Crystal & Space group & Case & Functional & Remark & Distance from C to Si (the nearest Si) [Å] & Stretching force constant between C and Si (the nearest Si) [eV/Å²] & Distance from C to Si (the 2nd to 3rd nearest Si) [Å] & Stretching force constant between C and Si (the 2nd to 3rd nearest Si) [eV/Å²] \\
\hline
diamond cubic Si & Fd-3m & interstitial C, charge +1, 1 unpaired electron & PBEsol & from a small supercell, whose images affect the defect strongly & 1.77 & 19.6 & 1.84 & 13.5 \\